Calculated properties

manganosite (manganous oxide), (100) surface plane
functional: DFT (r2SCAN)
ionization potential: 3.89 eV

bismuth iron oxide (#198), (110) surface plane
functional: r2SCAN+U
ionization potential: 5.63 eV

Be4SiC3 (#119), (116) surface plane
functional: DFT (r2SCAN)
ionization potential: 5.06 eV

calciborite (calcium metaborate) (#56), (010) surface plane
functional: DFT (r2SCAN)
ionization potential: 6.66 eV

mercury difluoride (#64), (131) surface plane
functional: DFT (r2SCAN)
ionization potential: 8.10 eV

LiCdBi (#216), (110) surface plane
functional: r2SCAN+D4
ionization potential: 3.89 eV

CuSe4S2Br2 (#2), (011) surface plane
functional: r2SCAN+rVV10
ionization potential: 6.02 eV

Ga2GeO5 (#58), (110) surface plane
functional: DFT (r2SCAN)
ionization potential: 7.91 eV

antifluorite diberyllium carbide, (111) surface plane
functional: DFT (r2SCAN)
ionization potential: 3.49 eV

calcium orthosilicate (#227), (110) surface plane
functional: DFT (r2SCAN)
ionization potential: 4.56 eV

Zn3GaN3 (#10), (001) surface plane
functional: DFT (r2SCAN)
ionization potential: 3.90 eV

BaCl2 (P42/mnm), (100) surface
functional: r2SCAN+rVV10
ionization potential: 6.42 eV

AlOBr (Pca21), (010) surface
functional: r2SCAN+rVV10
ionization potential: 7.17 eV

AgScO2 (#166), (10-17) surface plane
functional: DFT (r2SCAN)
ionization potential: 4.94 eV

Zr2TiO6 (#141), (103) surface plane
functional: DFT (r2SCAN)
ionization potential: 6.83 eV

Cs3Cd2VS6 (#15), (010) surface plane
functional: r2SCAN+rVV10
ionization potential: 4.59 eV

Mn6WO12 (#148), (11-20) surface plane
functional: DFT (r2SCAN)
ionization potential: 5.20 eV

germanium disulphide (#63), (130) surface plane
functional: DFT (r2SCAN)
ionization potential: 5.45 eV

magnesium aluminium oxide (#12), (001) surface plane
functional: DFT (r2SCAN)
ionization potential: 4.91 eV

SrAgBi (#62), (210) surface plane
functional: r2SCAN+rVV10
ionization potential: 3.75 eV

NaMoSi2O6 (#2), (10-1) surface plane
functional: DFT (r2SCAN)
ionization potential: 4.45 eV

LiCuTe (#216), (110) surface plane
functional: r2SCAN+rVV10
ionization potential: 4.15 eV

perovskite InCrO3, (121) surface plane
functional: DFT (r2SCAN)
ionization potential: 5.23 eV

HgSiI2F6 (#2), (1-10) surface plane
functional: DFT (r2SCAN)
ionization potential: 7.75 eV